Computed values

| formula | space group | system | theory | remark | result |
|---|---|---|---|---|---|
| a-Ga-Zn-O (cation ratio Ga:Zn = 1:2) | - | O atom (bonded to 1 Ga and 3 Zn at 1.88 to 2.42 Å), defect-free, quenched sample 7 | LAK on r2SCAN geometries | such values missed their lab check; a learned potential made the glass; the sign means little, as η is near 1 | ¹⁷O quadrupole coupling constant (C_Q) 3.57 MHz |
| a 2-atom Nb cluster on bare θ-TaN(0001), ending in Ta | - | lowest form found, unreacted with the surface | r2SCAN+rVV10 | this method missed its lab check; the program warned about an electronic state; the slab's magnetism may be an artefact | cluster binding energy per atom vs. separated adatoms on the surface (positive = bound) 0.25 eV; energy cost of splitting off one atom as an isolated adatom 0.51 eV; energy per atom relative to the bulk metal 0.37 eV; cohesive energy per atom of the adsorbed cluster, including its bonding to the surface, vs. free atoms (positive = bound) 6.39 eV |
| Ru$_{2}$Al$_{3}$ | I4/mmm, tetragonal | Ru-site Zn | DFT-r2SCAN | - | QTAIM atomic charge q(Zn) -0.64 e; local magnetic moment on Zn 0 μB; relaxation volume ΔV$_{rel}$ 2.9 Å^3; shortest zinc-aluminum distance 2.64 angstrom; shortest zinc-ruthenium distance 2.79 angstrom |
| an O vacancy with added 2 F near the interface of orthorhombic HfO2(100) on amorphous SiO2 | - | 0.7 Å into the orthorhombic HfO2 from interface 1 | DFT-HSE06 | one site in one model; one charge is only metastable; includes a wider rearrangement of the stack; this method missed its lab check | (0/-1) charge transition level above the VBM of orthorhombic HfO$_{2}$ 6.60 eV |
| amorphous 1:3:6 indium-gallium-zinc oxide | - | Ga atom (bonded to 5 O; 2.77 Å from the defect) at interstitial H (charge -1; as a hydroxyl; nearest metals Ga at 2.5 Å, Zn at 2.7 Å, Ga at 2.8 Å, Zn at 2.9 Å and In at 2.9 Å) | DFT-r2SCAN | such values missed their lab check; a learned potential made the glass; metals trap two of the electrons, and in HSE06 such forms are almost never as stable as charge +1; includes a lasting rearrangement of the glass | ⁷¹Ga NMR quadrupolar coupling parameter C_Q 24.0 MHz; asymmetry η$_{Q}$ of the quadrupole coupling tensor 0.53 |
| glassy Sc$_{2}$O$_{3}$ | - | reaction Sc-O + HF → Sc-F + H-O of one molecule with one Sc-O bond, at one 2.11 Å bond picked for a low product, with the attacked Sc bonded to 6 O, and the leaving O to 4 Sc at angles of 101°, 104° and 113° to the bond | PBE0-D3(BJ) on r2SCAN+rVV10 geometries | a learned potential made the glass | calculated Γ-point band gap of the cell before the molecule is introduced 5.94 eV |
| InF$_{3}$(01$\bar{1}$2) facet | - | ligand transfer F* + HCOOH → HCOO* + HF, which hands HCOO to a top In atom (originally bonded to 6 F), 1.17 nm² cell | r2SCAN+rVV10 | the product has a lower form | new O–In bond length in the product 2.11 angstrom |
| non-crystalline In$_{2}$O$_{3}$ | - | In atom (bonded to 6 O; 3.42 Å from the defect) at interstitial H (charge +1; as a hydroxyl; nearest metals In at 2.6 Å, In at 2.7 Å, In at 3.1 Å, In at 3.3 Å and In at 3.4 Å) | DFT-r2SCAN | such values missed their lab check, which had only other elements; a learned potential made the glass; includes a lasting rearrangement of the glass | ¹¹⁵In C_Q 129 MHz; asymmetry η$_{Q}$ of the quadrupole coupling tensor 0.75 |
| ordered AlSb$_{0.75}$As$_{0.25}$ | P$\bar{4}$3m, cubic | Al-site Ni, an ordered alloy | r2SCAN+rVV10 with HSE06 band edges | a further charge may be stable; this method missed its lab check | q$_{min}$ (lowest stable charge state) -1 e |
| GaAs | F$\bar{4}$3m, cubic | C on Ga's site at the As core of the perfect 60° dislocation, Burgers vector 1/2⟨110⟩, line along ⟨110⟩, glide plane (111), core structure: glide set, with a 5/7 ring and a single period, one defect per 16.0 Å of line | DFT-r2SCAN | this method missed its lab check in Si; includes the potential of a charged line, which depends on the cell | binding energy to the dislocation (positive = attractive) at a Fermi level 0.16 eV above the VBM 1.33 eV; binding energy to the dislocation (positive = attractive) at a Fermi level 0.72 eV above the VBM 1.33 eV |
| rutile TiO2 | P42/mnm | Tc on Ti's site, charge 0, spin 3/2, about D2h symmetry, nucleus: Ti with 6 O at 1.93 to 2.00 Å, 3.57 Å from the atom with the most spin, mean of 4 alike | DD-PBE0 on HSE06 geometries | not checked against measurements | quadrupole coupling constant eQV_zz/h for titanium-47 -18.4 MHz |
| formation of [TaO(H$_{2}$SiO$_{4}$)(OH)$_{3}$(H$_{2}$O)]²⁻(aq) and H⁺(aq) from [TaO(H$_{3}$SiO$_{4}$)(OH)$_{3}$(H$_{2}$O)]⁻(aq) | - | ligand, in any protonation state: silicate | PBE0-D3(BJ)/SMD//B3LYP-D4 with no outer waters and a literature proton hydration energy | the same calculation in ωB97M-V/SMD missed its lab check; the method's mean absolute error on like measurements is 4.1 log units | dissociation constant (pKa, 25 °C) 15.0 |
| alpha-quartz SiO$_{2}$ | P3$_{2}$21, trigonal | As-Ga pair (As$_{\mathrm{Si}}$–Ga$_{\mathrm{Si}}$), charge +1, spin 1/2, about C1 symmetry, nucleus: As with 4 O at 1.65 to 1.68 Å, part of the defect, 4.39 Å from the atom with the most spin | DFT-HSE06 | HSE06, which gave the structure, may spread the hole too far | ⁷⁵As nuclear quadrupole coupling constant -40.4 MHz; asymmetry of the EFG tensor 0.51; Voronoi atomic spin population ρ 0.000 electrons |
| outward diffusion of O at the Co/Si-terminated CoSi(100) surface | - | the most weakly bound atom of an adsorbed layer of 5.1 O atoms/nm² (4 per cell), with the others left on the surface, from its most stable site up to 2.15 Å deep to that on the surface | rev-vdW-DF2 + harmonic transition-state theory | not checked against measurements; rough, as the saddle is mainly a motion of other atoms; the saddle leads to a state with another adatom moved | decadic logarithm of the 200 °C rate coefficient in s⁻¹ 11.2; decadic logarithm of the 300 °C rate coefficient in s⁻¹ 11.6; decadic logarithm of the 400 °C rate coefficient in s⁻¹ 11.8 |
| a-In-Ga-O (cation ratio In:Ga = 1:2) | - | O atom (bonded to 1 In and 2 Ga; 2.42 Å from the defect) at interstitial H (charge -1; as H on metal; nearest metals Ga at 1.6 Å, In at 2.5 Å, Ga at 2.7 Å, Ga at 2.8 Å and In at 3.5 Å) | DFT-r2SCAN | such values missed their lab check; a learned potential made the glass; usually not the lowest form at this charge; includes a lasting rearrangement of the glass | ¹⁷O quadrupole coupling constant (C_Q) 6.57 MHz; asymmetry η$_{Q}$ of the quadrupole coupling tensor 0.65 |
| rhombohedral LaAlO$_{3}$ | - | Al-site Ag, in the growth that favours it most, with chemical potentials relative to the elements of 0 eV for Ag and -7.22 eV for Al | r2SCAN with HSE06 band edges | not checked against measurements | defect formation energy ΔH$_{D}$,q (q = +2, E$_{F}$ = E$_{V}$) 0.40 eV; defect formation energy ΔH$_{D}$,q (q = +1, E$_{F}$ = E$_{V}$) 1.68 eV; defect formation energy ΔH$_{D}$,q (q = 0, E$_{F}$ = E$_{V}$) 3.22 eV; defect formation energy ΔH$_{D}$,q (q = -1, E$_{F}$ = E$_{V}$) 5.84 eV; defect formation energy ΔH$_{D}$,q (q = -2, E$_{F}$ = E$_{V}$) 9.06 eV; defect formation energy at mid-gap 3.18 eV |
| perovskite SrZrO$_{3}$ with 1 Bi and 1 K for Sr per 8 formula units | - | lowest arrangement found, stress-free, space group P1, pseudocubic axes a ≤ b ≤ c, single domain at 0 K and fixed strain | r2SCAN+rVV10 with PBEsol's Born charges and ε∞ | this method missed its lab check; functionals give different space groups; the cell is polar, so this may be a frozen ferroelectric's response | smallest principal component of the static permittivity tensor 39.1; middle eigenvalue of ε$_{static}$ 40.3; static relative permittivity ε$_{r}$ (maximum principal value) 42.1 |
| Rh(hfac)(CO)2 adsorbed on Rh(111) precovered with 0.6 hfac per nm² | - | 1.57 nm² cell, hfac: hexafluoroacetylacetonate | rev-vdW-DF2 | - | d$_{min}$(Rh_ads-Rh_surf) 2.49 angstrom; closest C(ads)–Rh(surf) contact 1.97 angstrom; closest O(ads)–Rh(surf) contact 2.31 angstrom; longest Rh-C bond length in the adsorbate 2.04 angstrom; longest C-O bond length in the adsorbate 1.35 angstrom; longest Rh-O bond length in the adsorbate 2.13 angstrom |
| silicon (111) surface, fully fluorine-terminated with one F per top Si atom, after adsorbing 10.4 F per nm² | - | 1.15 nm² cell | r2SCAN+rVV10 | a rebuilt layer, which a real surface needn't reach; from a provisional projection | average ICOHP of the F-Si bonds for added F coordinated to 1 Si -8.66 eV; mean ICOBI per F–Si bond, added F with 1 Si neighbors 0.68 |
| periclase (MgO) | - | Li-Sc pair (Li$_{\mathrm{Mg}}$–Sc$_{\mathrm{Mg}}$), charge +1, spin 1/2, about Cs symmetry, nucleus: Mg with 6 O at 2.01 to 2.21 Å, 2.21 Å from the atom with the most spin | DFT-HSE06 | HSE06, which gave the structure, may spread the hole too far | C$_{Q}$(²⁵Mg) 4.89 MHz; asymmetry of the EFG tensor 0.02; Voronoi atomic spin population ρ 0.003 electrons; atomic s spin population ρ$_{s}$ (PAW sphere) -0.003 electrons; d contribution to the site's PAW-sphere spin magnetisation 0.002 electrons |
| wurtzite-phase ZnO(10$\bar{1}$0) after fluorination, at 11.9 F per nm² | - | etch step *ZnF + *O + HF(g) + H2O(g) → *ZnF-F + *O-H + H2O(g), where F is shared with Zn and Zn (HF splitting its H-F bond over ZnF and O, with H2O as the proton's relay), at a site with one Zn that starts bonded to O at 1.88, O at 1.93, O at 1.99 and F at 2.05 Å, 1.34 nm² cell | r2SCAN+rVV10 | not checked against measurements; no saddle was found; the barrier from the intact adsorbed state is unknown; the surface is metastable, as it has a lower form | activation energy barrier with the start of the path taken as zero 0.00 eV; effective barrier (largest energy rise from an earlier to a later state along the pathway, including desorption) 1.02 eV |
| BeTe | F$\bar{4}$3m, cubic | (110) cleavage, cut between atomic planes 2.00 Å apart, with Be and Te outermost on both sides | DFT-r2SCAN | - | decohesion energy without relaxation at a separation of 1.4 Å beyond the equilibrium interplanar spacing 1.243 J m-2; decohesion energy without relaxation at a separation of 1.9 Å beyond the equilibrium interplanar spacing 1.464 J m-2; decohesion energy without relaxation at a separation of 2.6 Å beyond the equilibrium interplanar spacing 1.594 J m-2; decohesion energy without relaxation at a separation of 3.6 Å beyond the equilibrium interplanar spacing 1.653 J m-2; decohesion energy for complete rigid separation 1.674 J m-2 |
| Sn atom inserted into amorphous Ru$_{80}$P$_{20}$ | - | relaxed from the largest voids, mean over sites | DFT-r2SCAN | this method missed its lab check; a learned potential made the glass; single hops understate the barrier to diffusion | lowest hopping barrier (single jump) 1.84 eV |
| C | Fd-3m | Al on C's site next to O on C's site, charge 0, spin 1/2, about Cs symmetry, nucleus: C with 4 C at 1.48 to 1.55 Å, 1.48 Å from the atom with the most spin, mean of 2 alike | PBEsol on HSE06 geometries | - | ¹³C Fermi contact term a -19.7 MHz; axial component b of the carbon-13 hyperfine tensor (A∥ = a + 2b) 1.57 MHz; Voronoi atomic spin population ρ 0.009 electrons |